Calculated properties

InGaZnO4 (#10), substitutional Si on the Ga site, Ga and Zn ordered in rows, charge +1, atom: Ga with 5 O at 1.87 to 2.09 Å, 3.3 Å from the defect
functional: HSE06 ΔSCF on r2SCAN geometries
remark: such values missed their lab check, which had only other elements
ΔEB(Ga 2p) relative to the perfect crystal: 0.57 eV

β-Ga2O3 (C2/m), interstitial O next to interstitial O, charge -2, atom: Ga with 5 O at 1.86 to 1.97 Å, 1.9 Å from the defect
functional: HSE06 ΔSCF on r2SCAN geometries
remark: such values missed their lab check, which had only other elements
Ga 2p BE shift referenced to the same crystallographic site in the pristine host: -0.98 eV
ΔEB(Ga 2p) relative to the perfect-crystal Ga site average: -0.93 eV